r²SCAN on HSE06 geometries predicts that a silver dopant on a tin site (Ag_Sn) in rutile O2Sn (P42/mnm, tetragonal) (charge -1, spin 1, about D2h symmetry, nucleus: Sn with 6 O at 2.02 to 2.08 Å, 3.19 Å from the atom with the most spin, mean of 2 alike) has a net spin on the atom (in its Voronoi cell) of 0.000 electrons.

RPBE//rev-vdW-DF2 predicts that surface-bound NiCl on aluminum-terminated Ni2Al3(10-11) (remark: the same calculation in rev-vdW-DF2 missed its lab check) has a formation energy (against Ni(s), HCl(g) and H2(g)) of -2.10 eV.

r²SCAN with HSE06 band edges predicts that Ge on Zn's site in zinc-blende ZnS (F-43m) (in the growth that favours it most, with chemical potentials relative to the elements of 0 eV for Ge and -1.36 eV for Zn) (remark: not checked against measurements) has a formation energy with Fermi level at valence band top (charge +2) of -1.64 eV, a formation energy with Fermi level at valence band top (charge +1) of -0.20 eV, a formation energy with Fermi level at valence band top (charge 0) of 1.47 eV, a formation energy with Fermi level at valence band top (charge -1) of 4.99 eV, a formation energy with Fermi level at valence band top (charge -2) of 8.56 eV and a formation energy with Fermi level in mid gap of 1.47 eV.

HSE06 predicts that the lithium–sulfur complex (Li_Ga–S_O) in β-Ga2O3 (C2/m, monoclinic) (charge +1, spin 1/2, on the Ga site with 4 O at a mean 1.84 Å and the O site with 3 Ga at a mean 1.91 Å, about C1 symmetry, nucleus: O with 3 Ga at 1.84 to 1.97 Å, 2.78 Å from the atom with the most spin) (remark: this charge is never the stable one) has a net p spin on the atom (in its PAW sphere) of 0.062 electrons.

PBE0-D3(BJ)//ωB97X-D3(BJ) predicts that the protonolysis reaction Si(OCH3)4(g) + HI(g) → SiI(OCH3)3(g) + CH3OH(g) has a reaction enthalpy at 298 K of 20.3 kJ/mol.

HSE06 on r²SCAN+rVV10 geometries gives (Mg, W)-codoped w-GaN with Mg on 6.25% and W on 2.08% of cation sites (zero stress, one Ga44Mg3WN48 special quasirandom structure (SQS)) (remark: this method missed its lab check) a calculated band gap (counting any defect levels) of 2.60 eV.

HSE06 predicts that N on Ge's site next to interstitial O in diamond-cubic Ge (Fd-3m) (at the measured lattice, charge +1, Cs symmetry, local vibrational mode: the 3rd highest of 5, shared by the defect's O and N) has a harmonic wavenumber (64-site cell, one k-point) of 427 cm-1.

LDA predicts that GdScO3 perovskite ((111)-oriented film under -2% biaxial strain, space group P21/c, pseudocubic axes with a ≤ b ≤ c, single domain, 0 K, constant strain) (remark: not checked against measurements) has a permittivity between fields of ±1 MV/cm (normal to the film) of 23.8, a polarization induced by 1 MV/cm (normal to the film) of 2.02 μC/cm² and an energy density stored at 1 MV/cm (normal to the film) of 1.01 J/cm³.

harmonic transition-state theory on r²SCAN+rVV10//rev-vdW-DF2 predicts that the surface reaction H2O2_ads → OOH_ads + H_ads on Mo(110) with 12.5 × 10¹⁴ cm⁻² of preadsorbed CO (in-plane cell area 1.12 nm²) (remark: the same calculation in rev-vdW-DF2 missed its lab check on clean surfaces' barriers; the barrier may be far too high, as the path may not begin at the reactant's lowest pose; any barrier to entering the layer is left out; only an estimate, as no saddle converged; may be too fast, as any rise to the separated fragments isn't counted; a reactant or product has no intact minimum) has a log10 of the reaction probability per collision from the gas (300 °C, if the layer doesn't block it) of -0.2.

r²SCAN+rVV10 gives the reaction F* + SiMe3* → SiMe3F (ligand's removal by a reducing agent's fragment; following SiMe3F → SiMe3* + F*; the grafted Si is bonded to three Cu of the surface) on bare Cu(111) (0.88 nm² cell) a Bader charge of the reacting Si atom at the transition state of 2.52 e and a Bader charge of the reacting F atom at the transition state of -0.82 e.

PBEsol gives the polar Pca2₁ phase of Hf0.75Zr0.25O2 with 12.5 cat.% Sc and compensating vacancies on 3.12% of O sites (unstressed, one Hf21Zr7Sc4O62 special quasi-random structure, single-domain, long axis labelled 1, positive 3 along the polarization relative to the fluorite parent phase) (remark: not checked against measurements) an elastic constant C44 of 66 GPa, an elastic constant C55 of 59 GPa and an elastic constant C66 of 90 GPa.

G₀W₀@r²SCAN + r²SCAN relaxation energies predicts that a molybdenum dopant on a carbon site (Mo_C) in CN4Si2 (Aea2, orthorhombic) (remark: less sure for a partly filled d or f shell; the host's gap may be too narrow; not converged with the cell's size; not checked against measurements) has a transition level above valence band (+2/+1) of 2.01 eV and a transition level above valence band (-1/-2) of 4.77 eV.

r²SCAN with a full core hole gives an O atom (neighbours In at 2.17 Å (which has 5 O), In at 2.18 Å (6 O), In at 2.20 Å (6 O), In at 2.26 Å (6 O)) in non-crystalline In-Zn oxide of metal composition In:Zn = 2:1 (melt-quench model no. 4, without defects, 1 eV smearing, energy calibration from the experimental ZnO peak position) (remark: such values missed their lab check; a learned potential made the glass) an onset of the O K-edge absorption (where the cross-section reaches 0.25 Mb) of 531.61 eV, a centroid of the O K-edge absorption (over 528 to 548 eV) of 538.24 eV, a peak energy of the O K-edge absorption (1st of 3 peaks) of 533.6 eV, a peak energy of the O K-edge absorption (2nd of 3 peaks) of 538.8 eV and a peak energy of the O K-edge absorption (3rd of 3 peaks) of 546.6 eV.

PBEsol on r²SCAN geometries gives NbSi2 (P6222) a formation energy of -0.66 eV per atom. As measured, NbSi2 (P6222) has a formation enthalpy of -138.1 kJ/mol (hexagonal, 298 K).

r²SCAN+rVV10 predicts that a substrate-free Hf0.5Zr0.5O2 film 5 cation layers thick, cut parallel to the (111) plane of the monoclinic P21/c crystal (Hf/Zr in alternate layers, double-sided adsorption, 3 HCl per side, cell area 49 Å²) (remark: not checked against measurements) has a mean cation Bader charge in cation layer 1 (counted from the surface, mean of both faces) of 2.64 e, a mean cation Bader charge in cation layer 2 (counted from the surface, mean of both faces) of 2.67 e and a mean cation Bader charge in cation layer 3 (counted from the surface, mean of both faces) of 2.67 e.

LC-ωPBE-D3(BJ)/SMD//B3LYP-D4 gives the attack of H2O2 on the Si-N bond of the silicon nitride model cluster Si(OH)3-N(SiH3)2 in aqueous solution, cleaving it with the O-O bond of H2O2 preserved (3 additional explicit water molecules, 1 M etchant, associative mechanism) (remark: this method missed its lab check; the change with temperature is unreliable; ωB97M-V's Si-N barriers are far below those from measured etch rates) a log10 of the Eyring rate per bond in s⁻¹ (80 °C, 1 mol/L of etchant) of -4.1.

r²SCAN-D4//ωB97X-D3(BJ) gives the gas-phase ion-pair formation e⁻ + SbMe2(NEt2) → SbMe(NEt2)⁺ + CH3⁻ + e⁻ (remark: not checked against measurements) a thermochemical threshold energy at 0 K of 8.53 eV.

LDA predicts that anatase-phase TiO2 with 1 Ti replaced by In and 1 O replaced by Cl in a cell of 16 formula units (most stable arrangement identified, cell fully relaxed at 0 GPa) (remark: the same calculation in r2SCAN+rVV10 missed its lab check; the rutile cell can't hold a distortion that may lower it; these methods wrongly put other TiO2 phases below rutile) has an energy relative to the rutile phase of 10.2 meV per formula unit.

PBEsol on rescaled r²SCAN geometries predicts that O trapped at a vacancy of Ta in TiTaN2 (I41/amd) (O next to 1 Ti and 2 Ta and 3 N, one Ti atom moved from its own site to a site of Ta, including the vacancy's formation, O taken from O2 gas, removed Ta referred to the pure element) (remark: not checked against measurements; the real crystal is probably full of vacancies, unlike this ideal one) has a solution energy (without zero-point energy) of 0.74 eV and a solution energy (with zero-point energy from r2SCAN) of 0.81 eV.

r²SCAN ΔSCF on r²SCAN+rVV10 geometries predicts that a C atom (bonded to O and 2 C; one of 2 alike) of intact adsorbed acetylacetone (enol) on bare TiO2 anatase (101) surface (coverage = 0.86/nm2) (remark: not checked against measurements; less sure, as electrons probably drifted into a level that the hole pulls down) has a core-level C 1s binding-energy shift (relative to C bonded to O and 2 C in gaseous Hacac, C-O 1.25 Å, C-C 1.43 to 1.50 Å) of 0.30 eV and a final-state (screening) part of the C 1s shift (relative to C bonded to O and 2 C in gaseous Hacac, C-O 1.25 Å, C-C 1.43 to 1.50 Å) of -1.33 eV.

ωB97M(2) with measured sublimation enthalpies and rev-vdW-DF2's formation energy of the solid gives the reaction Cu(hfac)2(g) + Al(CH3CH(CH2)CH3)3(g) → CuAl(s) + 2 Hhfac(g) + 1/2 CH3CH(CH3)CH3(g) + 5/2 CH3C(CH2)CH3(g) (Hhfac: hexafluoroacetylacetone (enol), hfac: hexafluoroacetylacetonate) (remark: the same calculation in ωB97M-V missed its lab check) a reaction enthalpy at 298 K of 0.21 eV.

HISS gives an O vacancy near the interface of HfO2 on In-terminated InP(001) (2.1 Å into the amorphous HfO2 from interface 1, the upper cation-terminated (001) face of InP against HfO2, at a site bonded to 3 Hf, Fermi level at the VBM of InP, against O2 molecules) (remark: one site in one model; includes a wider rearrangement of the stack; the carrier is trapped on other atoms nearby; not converged with the cell's size; not checked against measurements) a formation energy (charge 0) of 4.23 eV.

r²SCAN+rVV10 gives the band of the Si-O stretch of OH bonded to Si (mixed with the bend of OH bonded to Si; motion of the slab's own bonds; 8 modes per cell) at the reacting site before the step In-O-H* + HfCl4 → In-O-HfCl3* + HCl (earlier: InMe3 binds at O-H and loses Me as CH4, then H2O replaces the grafted group's Me with OH, releasing CH4 (twice)) on OH-terminated α-cristobalite SiO2(101) with 4.9 single Si-OH groups per nm² (in-plane cell area of 1.6 nm²) (remark: not checked against measurements) an infrared intensity (per cell, field normal to the surface) of 460 km/mol.

BEEF-vdW on rescaled rev-vdW-DF2 geometries gives subsurface P migration toward the (110) surface of W (P at 1.8 atoms/nm², initial state the most stable site 2.15–4.3 Å beneath the surface, final state the most stable surface site) (remark: not checked against measurements; the saddle leads to a state with a displaced host atom; not the effective barrier, as the route passes a lower minimum that would trap the atom) an energy of the saddle point relative to the starting site (without zero-point energy) of 0.11 eV.

DD-RSH-CAM predicts that a rhenium dopant on a tantalum site (Re_Ta) in anosovite-type N5Ta3 (8f Wyckoff site, 6 N neighbours, mean distance 2.09 Å) (remark: spin-orbit coupling matters here, and is left out; less sure for a partly filled d or f shell) has a transition level above valence band (+2/+1) of 1.34 eV, a transition level below conduction band (+2/+1) of 0.97 eV, a transition level above valence band (+1/0) of 1.67 eV, a transition level below conduction band (+1/0) of 0.64 eV, a transition level above valence band (0/-1) of 1.97 eV and a transition level below conduction band (0/-1) of 0.34 eV.

HSE06+D3(BJ) gives a V_O–2H complex near the a-SiO2/monolayer MoS2 interface (depth in a-SiO2 = 1.8 Å, relative to interface 1) (remark: one site in one model) a net spin moment (charge state 0) of 0.00 μB.

r²SCAN gives an O atom (bonded to 4 In; 2.90 Å from the defect) at an O vacancy (charge +2; the missing O was bonded to 3 In; nearest metals In at 2.3 Å, In at 2.3 Å, In at 2.6 Å, In at 3.0 Å and In at 3.5 Å) in non-crystalline In2O3 (remark: not checked against measurements; a learned potential made the glass; includes a lasting rearrangement of the glass; without the cell's charged background, about 0.2 eV higher per unit of positive charge; with the core hole its sign may differ) an initial-state O 1s binding-energy shift (relative to its element's mean in the defect-free film) of 0.34 eV and an initial-state O 1s binding-energy shift (relative to the same atom without the defect) of 0.00 eV.

optB88-vdW//rev-vdW-DF2 gives the reaction SiHCl3* → SiCl3* + H* on Si-terminated Mo3Si(110) precovered with 3.0 CO per nm² (in-plane cell area 1.35 nm²) (remark: the same calculation in rev-vdW-DF2 missed its lab check on clean surfaces' barriers) an activation barrier from the adsorbed reactant of 0.13 eV.

r²SCAN molecular dynamics gives one impact of a neutral 25 eV H atom on bare (100)-oriented MgO surface (incident along the normal, aimed at a point 0.1 Å from the highest Mg atom, on a line that passes 0.10 Å from Mg at the top and 0.09 Å from O 2.1 Å below the top, slab at 0 K, depths below the host's highest atom, negative above it) (remark: the pseudopotentials make the closest collision's repulsion too high; one trajectory, not a mean) a distance from the projectile to its nearest atom (at 5.6 fs) of 1.11 Å, a distance from the projectile to its nearest atom (at 6.6 fs) of 1.80 Å, a distance from the projectile to its nearest atom (at 7.6 fs) of 2.48 Å, a distance from the projectile to its nearest atom (at 8.5 fs) of 2.89 Å and a distance from the projectile to its nearest atom (at 9.5 fs) of 3.37 Å.

PBEsol on HSE06 geometries predicts that the vacancy–vacancy complex (V_O–V_O) in O4SiZr (I41/amd, tetragonal) (charge +1, spin 1/2, about C2v symmetry, nucleus: Zr with 6 O at 2.11 to 2.23 Å, 2.95 Å from the atom with the most spin) (remark: hardly checked against measurements for such a metal; much of the isotropic part may be the PAW potential's error; the isotropic part is numerically unsure by about 3 MHz; the orbital term is left out, and may be large; the isotropic part lacks core polarization) has an isotropic ⁹¹Zr hyperfine coupling a of 29.1 MHz.

r²SCAN + one-dimensional multiphonon theory with HSE06 coupling predicts that the phosphorus–vacancy complex (P_Si–V_Si) in 4H-CSi (P63mc, hexagonal) (h and k Si sites, moment 3 μB for q = 0 and 2 μB for q = -1, metastable structure for q = 0) (remark: other routes probably dominate; such values missed their lab check badly, and real capture can be far faster) has a direct multiphonon capture cross-section at 300 K (hole capture at charge -1) of 3.2e-19 cm².

optB88-vdW//rev-vdW-DF2 predicts that CH2CHCH2 on Si-terminated IrSi(011) (cell axes b < a < c) pre-covered with 5.1 Cl/nm² (in-plane cell area 1.57 nm²) (remark: the same calculation in rev-vdW-DF2 missed its lab check on clean surfaces) has a formation energy (against CH4(g) and H2(g)) of 2.71 eV and a change in adsorption energy from the clean surface (positive if weaker) of 0.78 eV.